Calculated properties

| Formula | Space group | Case | Method | Remark | Result |
|---|---|---|---|---|---|
| m-HfO2(-111) fluorinated to 18.3 F atoms/nm² | - | one impact of a neutral 25 eV Ar atom, incident along the normal, aimed at a point 0.1 Å from the middle of the widest gap between the top atoms, on a line that passes 1.73 Å from F 1.0 Å above the top and 1.85 Å from F 0.3 Å above the top, slab at 0 K | RPBE molecular dynamics | not checked against measurements; the slab relaxed to another structure in this functional; one trajectory, not a mean | number of unhealed bond breaks in the slab 0.00 |
| fcc Ir | Fm-3m | Ir migration by the vacancy mechanism, path: a nearest-neighbour hop | RPBE | the same calculation in PBEsol missed its lab check | lowest eigenvalue of the saddle-point elastic dipole tensor relative to the orientation-averaged ground state (positive for lattice expansion) -1.7 eV; ΔP_2 (ΔP_1 ≤ ΔP_2 ≤ ΔP_3), principal values of the saddle-point elastic dipole minus the orientation-averaged ground-state dipole, positive = expansive 5.3 eV; maximum eigenvalue of the elastic dipole difference P_saddle − ⟨P_gs⟩, with ⟨ ⟩ the average over orientations (positive = expansive) 18.9 eV |
| interstitial O at the asymmetric 61.9° grain boundary (1 -5 5)/(-7 -1 1) (Σ17) in fluorite CoSi2 | - | site ranked 26 of 77 from the most stable by a learned potential, 0.99 solute atoms per nm² | DFT (r2SCAN) | may depend on the cell's size | smallest distance between an oxygen atom and any silicon atom 1.73 Å; V_Vor of solute O 10.3 Å3 |
| adsorbate-free Rh(111) | - | Cl atom (in Cl2Si; bonded to Si, and to Rh of the surface) of reacted SiH2Cl2 (split into Cl2Si (on Rh) and 2 × H (on Rh)), at a coverage of 1.01/nm² | RPBE ΔSCF on r2SCAN+rVV10 geometries | not checked against measurements; other products may be lower | ΔE_B(Cl 2p3/2) relative to Si-bonded Cl in SiH2Cl2 gas with the surface's pre-adsorption work function added -2.57 eV |
| amorphous SiO2 surface with an OH density of 4.1 nm⁻² | - | tricarbonyl(trimethylenemethane)ruthenium adsorbed on a full inhibitor layer of butyl(dimethylamino)dimethylsilane (bound by SiMe2(nBu)(NMe2) + H* → SiC6H15* + C2H7N; 2.1 per nm²), supercell area of 1.45 nm² | optB88-vdW//r2SCAN+rVV10 | not checked against measurements; one patch of a glass that a learned potential made; the slab has a lower form | adsorption energy of the intact molecule, negative when bound -0.59 eV |
| gaseous Y(OH)3 | - | name: trihydroxoyttrium | ωB97M-V without VV10//ωB97X-D3(BJ) | not checked against measurements | isotropic static electronic polarizability 7.29 Å3 |
| free pair of neutral chlorine and lanthanum atoms | - | lowest-lying state found, measured from the free-atom dissociation limit | scalar-relativistic PBE0 | not checked against measurements | interatomic potential at 1.2 Å 76.27 eV; interatomic potential at 1.3 Å 50.44 eV; interatomic potential at 1.4 Å 33.11 eV; interatomic potential at 1.5 Å 21.02 eV; interatomic potential at 1.6 Å 12.55 eV; interatomic potential at 1.8 Å 2.498 eV |
| P(CH3)3 adsorbed on Al-terminated θ-CuAl2(001) | - | A = 1.46 nm² | rev-vdW-DF2 | - | work function Φ at 2.7 nm⁻² 2.05 eV; mean Bader partial charge summed over each adsorbate, at 2.7 adsorbates per square nanometer -0.18 e |
| InGaZnO4 in a low-density amorphous state at 5.24 g/cm³ | - | O atom (bonded to 1 In and 3 Zn; 3.64 Å from the defect) at interstitial H (charge -1; as H on metal; nearest metals Zn at 1.6 Å, Zn at 1.8 Å, Zn at 3.3 Å, Ga at 3.4 Å and Ga at 3.7 Å) | LAK on r2SCAN geometries | such values missed their lab check; a learned potential made the glass; usually not the lowest form at this charge | electric quadrupole coupling constant C_Q of the O-17 nucleus 2.35 MHz |
| titanium disilicide (TiSi2) | Fddd | C54 structure, axes b < a < c, in compression along [010], other stresses relaxed | DFT (r2SCAN) | - | stored elastic energy at 12% strain in compression 254.7 meV/atom |
| an antiparallel bilayer of PtSe2 on GaSe in AbbA AcB stacking | - | sites lettered from the bottom, anions in capitals, strained to a common lattice | DFT-LDA | not checked against measurements | stacking energy relative to AbbA BaC 68.66 meV per unit cell; vertical separation between the closest atomic planes of neighboring layers 3.733 Å; Δφ (electrostatic potential in vacuum, above minus below) -93.7 mV |
| monoclinic (P21/c) ZrO2 with Ga on 12.5% of the cation sites and Nb on 12.5% of the cation sites | - | stress-free, one quasi-random Zr24Ga4Nb4O64 cell | DFT (r2SCAN) | - | average clamped static dielectric constant 22.0; lowest principal static κ at fixed strain 18.2; intermediate principal static dielectric constant at constant strain 22.7; highest principal component of the static clamped-strain permittivity 25.2 |